Computed values

When an O atom (bonded to 1 In and 2 Ga; 3.05 Å from the defect) at an O vacancy holding one H (charge +1; as H on metal; the missing O was bonded to 1 In, 1 Ga and 2 Zn; nearest metals Zn at 1.6 Å, In at 2.2 Å, Zn at 2.6 Å, Ga at 3.1 Å and In at 3.4 Å) in a-InGaZnO4 cooled at a rate of 270 × 10¹² K/s is calculated with r2SCAN meta-GGA (remark: such values missed their lab check; a learned potential made the glass; includes a lasting rearrangement of the glass), the ¹⁷O quadrupole coupling constant (C_Q) is 4.89 MHz and the asymmetry parameter η of the electric field gradient tensor is 0.28.